Simulation summary

At the HSE06 hybrid DFT level, the actinium iron oxide AcFeO3 (R-3c) shows a volume per atom of 12.6 Å³ per atom.
At the HSE06 hybrid DFT level, Be6Zn4Ge3Si7N20 (Pc) shows a volume per atom of 9.4 Å³ per atom.